Simulation summary

## MgCdSe2 (space group R3m, No. 160), Dy_Cd defect, growth conditions giving the lowest defect formation energy
r2SCAN+rVV10 with HSE06 band edges results
formation energy for EF in the middle of the band gap: 0.66 eV

## Ba3GeO5 (space group P4/ncc, No. 130), (100) facet, Ba termination above O, from the bulk band edges
r2SCAN results
E_vac − E_VBM: 2.1 eV

## stannite Cu2ZnSiS4 (space group I-42m), interstitial H
HSE06 results
trap level Et − Ev (+1/−1): 1.19 eV
trap depth Ec − Et (+1/−1): 1.35 eV

## orthorhombic YFeO3, (100) facet, 2 O termination above Y
r2SCAN+U results
energy of occupied surface states above the valence band maximum: 0.24 eV
tensile surface stress τ averaged over in-plane directions: 0.9 N/m

## wurtzite BeO (space group P63mc), vacancy of O next to interstitial H
HSE06 results
remark: the atom fills the vacancy
metastable trap level Et − Ev (+1/0): 7.39 eV
metastable trap depth Ec − Et (+1/0): 2.18 eV

## MgRh6As4 (space group P-6m2), (10-11) surface, ending in half a plane of Rh over As
r2SCAN results
work function: 4.8 eV

## rutile TiO2, Va_Ti defect
r2SCAN with HSE06 band edges results
number of unpaired electrons (q = +2): 0.00
number of unpaired electrons (q = +1): 1
number of unpaired electrons (q = -4): 0.00

## KCuZrS3 (space group Cmcm), Mg on Cu's site
HSE06 results
trap level Et − Ev (+1/0): 1.47 eV
trap depth Ec − Et (+1/0): 0.01 eV

## CsTbZnSe3 (space group Cmcm, No. 63), N_Se defect, Wyck. 4c, x/a = 0, y/b = 0.95, z/c = 0.25
r2SCAN+rVV10 with HSE06 band edges results
remark: further charges may be stable
number of unpaired electrons (q = 0): 1
number of unpaired electrons (q = -1): 0.00

## Nb2RhPt (space group I4/mmm), (001) surface, ending in half a plane of RhPt over 2 Nb
r2SCAN results
tensile surface stress τ averaged over in-plane directions: 2.4 N/m

## Be2GeSiP4 (space group I-4, No. 82), Va_P defect
r2SCAN with HSE06 band edges results
emission linewidth at 300 K for hole capture by the 0 charge state: 0.23 eV

## Nb2O2(Se2O5)(SeO3)2 (space group Pc, No. 7), electron self-trapping
r2SCAN results
trapping energy E_trap: 0.41 eV
trap level below the conduction band edge: 1.24 eV
lattice distortion energy: 0.83 eV
migration barrier: 0.24 eV

## cubic Laves phase TaCo2, (110) facet, half a layer of Co termination above TaCo
r2SCAN results
work function: 4.4 eV

## Ca2ThSi8O20 (space group I422), Ca vacancy, in the growth that favours it most
r2SCAN with HSE06 band edges results
remark: further charges may be stable
defect formation energy at the valence band maximum (q = -1): 5.68 eV
defect formation energy at the valence band maximum (q = -2): 8.44 eV

## MgCd3Te4 (space group Amm2), (010) surface, ending in half a plane of Cd2Te2 over MgCdTe2
r2SCAN+rVV10 results
tensile surface stress τ averaged over in-plane directions: 0.2 N/m

## Na2HfSi2O7 (space group P-1), Al on Si's site, site 2i at 0.27 0.85 0.85
r2SCAN with HSE06 band edges results
zero-phonon line for electron capture in charge state 0: 4.71 eV
lattice relaxation energy for electron capture by the 0 charge state: 1.70 eV
average phonon energy for electron capture in charge state 0: 58 meV
lower bound on the HR factor for electron capture at charge 0: 29.2
classical electron capture barrier for charge state 0: 1.33 eV
peak emission energy Eem for electron capture at charge 0 (if radiative): 3.01 eV

## AlN, Be_Al–Zr_Al
PBE0 results
Eb for Be_Al⁰ + Zr_Al⁺¹ -> (Be_Al–Zr_Al)⁺¹ (energy cost of separating the pair): 0.20 eV
Eb for Be_Al⁻¹ + Zr_Al⁺¹ -> (Be_Al–Zr_Al)⁰ (energy cost of separating the pair): 0.76 eV
Eb for Be_Al⁻¹ + Zr_Al⁰ -> (Be_Al–Zr_Al)⁻¹ (energy cost of separating the pair): 0.34 eV

## ZnTe (space group R-3m, No. 166)
HSE06 results
calculated energy band gap of an isolated layer: 1.93 eV

## HfO2 (space group Pca21), Zr on Hf's site next to Zr on Hf's site
PBE0 results
trap level Et − Ev (0/−1): 5.94 eV

## Sc2S3 (space group C2/m, No. 12), Va_S defect, 4i position, fractional coordinates 0.26, 0, 0.76
DD-RSH-CAM results
remark: further charges may be stable
trap level Et − Ev (+2/+1): 2.23 eV
trap depth Ec − Et (+2/+1): 0.06 eV
trap level Et − Ev (+1/0): 2.27 eV
trap depth Ec − Et (+1/0): 0.01 eV

## GeO2, Cu migration by the interstitial mechanism, rutile, charge +2, unpaired electrons: 1
RPA+ on r2SCAN's orbitals results
remark: this method missed its lab check
Em along [0 0 1]: 0.35 eV

## BaCu3O4 (space group Cmmm, No. 65), (111) facet, O termination above Cu, from the bulk band edges
HSE06 results
electron affinity: 2.3 eV

## Ba2InRuO6 (space group P-3m1, No. 164)
r2SCAN results
Ru–O nearest-neighbor distance: 1.94 angstrom
In–O nearest-neighbor distance: 2.09 angstrom
Ba–O nearest-neighbor distance: 2.82 angstrom

## Ag2SiO3 (space group P2_12_12_1, No. 19), (010) facet, Ag termination above O and AgSi, from the bulk band edges
r2SCAN results
electron affinity: 5.1 eV

## chalcopyrite CuBSe2 (space group I-42d), interstitial Se, in the growth that favours it most
r2SCAN with HSE06 band edges results
defect formation energy at the valence band maximum (q = +1): 3.48 eV
defect formation energy at the valence band maximum (q = 0): 3.55 eV
defect formation energy at the valence band maximum (q = -1): 5.95 eV
defect formation energy at the valence band maximum (q = -2): 7.66 eV

## BeCN2 (space group I-42d, No. 122), Fe_Be defect, atomic chemical potentials pinned by the products of host decomposition
r2SCAN with HSE06 band edges results
defect formation energy at the valence band maximum (q = +1): -0.70 eV
defect formation energy at the valence band maximum (q = 0): 1.02 eV
defect formation energy at the valence band maximum (q = -1): 5.03 eV
defect formation energy at the valence band maximum (q = -2): 9.86 eV
defect formation energy at the valence band maximum (q = -3): 14.79 eV
defect formation energy at the valence band maximum (q = -4): 21.04 eV

## KPO3 (space group P2_1/c, No. 14), Li_i defect
DD-RSH-CAM results
remark: further charges may be stable
trap level Et − Ev (+1/0): 8.76 eV
trap depth Ec − Et (+1/0): 1.62 eV

## Ti2MnGa (space group P4/mmm, No. 123), (100) facet, 2 Ti termination above MnGa and, on the other side, MnGa termination above 2 Ti
r2SCAN results
surface energy averaged over both terminations: 2.62 J/m²
directionally averaged mean tensile surface stress f: 1.7 N/m

## ZnIr2S4 (space group Fd-3m, No. 227), (100) facet, half a layer of Zn termination above 2 S, from the bulk band edges
HSE06 results
electron affinity: 3.7 eV

## (VO)2P2O7 (space group Pbcn, No. 60), Va_P⁰ defect, P-rich growth conditions
r2SCAN+U results
formation energy without structural relaxation: 14.35 eV
total magnetic moment change ΔM: 1 μ_B

## ScPuBr4 (space group P-1, No. 2)
HSE06 results
calculated energy band gap of an isolated layer: 0.82 eV

## Sr8RhSi2O14 (space group C2), (001) surface, ending in SrO over O
r2SCAN results
surface energy averaged over both terminations: 1.35 J/m²
onset of empty surface states below the bulk CB edge: 0.34 eV
directionally averaged mean tensile surface stress f: 0.0 N/m